Simulation summary

Ge GB diffusion in fcc Al (along the Σ7 (321)[-111] symmetric tilt GB)
functional: DFT (PBEsol)
remark: the same calculation in r2SCAN missed its lab check
vacancy-mediated migration barrier of substitutional Ge on Al sites along [-111], as an Ge–vacancy pair: 0.53 eV
vacancy-mediated migration barrier of substitutional Ge on Al sites along [1-45], as an Ge–vacancy pair: 0.53 eV
Ge interstitial(cy) migration barrier along [-111]: 0.86 eV
Ge interstitial(cy) migration barrier along [1-45]: 0.86 eV